DFT results

| formula | symmetry | system | theory | remark | result |
|---|---|---|---|---|---|
| (001) CuCl$_2$ surface | - | reaction Cu(CH3)2* → Cu vacancy + Cu(CH3)2(g) at a top Cu atom (originally bonded to 4 Cl), 1.67 nm² supercell | r²SCAN+rVV10 | not checked against measurements; a lower magnetic state may exist; a state may be metastable; an electron also moves, which the equation doesn't show; its electronic state is in doubt | desorption energy of the volatile etch product 3.47 eV |
| rutile (titanium(IV) oxide) | - | C at an interstitial site (C$_{i}$) | DFT (r2SCAN) | this charge state isn't settled | nearest-neighbour C–O distance, charge state +4 1.29 Å; nearest-neighbour C–O distance, charge state +3 1.29 Å; nearest-neighbour C–O distance, charge state 0 1.38 Å |
| HfO$_2$ in the polar orthorhombic Pca2_1 phase | - | (111) film, +2% biaxial strain, homogeneous switching with exchange of the polar and spacer layers | r²SCAN+rVV10 | - | transition-state cell volume normalised by the number of cation sites 35.27 Å³; computed electronic band gap (at the transition state) 5.53 eV |
| N$_2$ as a molecular interstitial in an amorphous Ga$_2$O$_3$ matrix | - | relative to N$_2$ in the gas phase, Fermi level at the CBM, averaged over positions next to voids | hybrid DFT (HSE06) | a learned potential made the glass; not checked against measurements; without dispersion | E$_{form}$, charge state 0 1.13 eV |
| an isolated pair of neutral Na and W atoms | - | lowest electronic state found, relative to the separate atoms | scalar-relativistic Hartree-Fock | not checked against measurements; lacks spin-orbit coupling, which matters here | interaction potential at an internuclear distance of 0.9 Å 147.9 eV; interaction potential at an internuclear distance of 1 Å 99.50 eV; interaction potential at an internuclear distance of 1.1 Å 67.16 eV; interaction potential at an internuclear distance of 1.2 Å 45.00 eV; interaction potential at an internuclear distance of 1.3 Å 30.67 eV; interaction potential at an internuclear distance of 1.4 Å 21.17 eV |
| the reaction TaNCl* → TaCl* + N* on N-terminated ε-TaN(10-11) | - | - | r²SCAN+rVV10//rev-vdW-DF2 | this method puts whole depositions too far uphill | energy of reaction with all species adsorbed separately 1.03 eV |
| tetragonal AlPt$_3$ | P4/mbm | - | RPBE//rev-vdW-DF2 | - | ΔH$_f$(298 K), harmonic approximation -0.689 eV per atom |
| gaseous As4 | - | name: tetraarsenic | binary-encounter-Bethe (BEB) theory on Hartree-Fock orbitals with an ωB97M-V threshold | not checked against measurements | total electron-impact ionization cross section at the peak 16.9 Å²; incident electron energy at maximum ionization cross section 50 eV |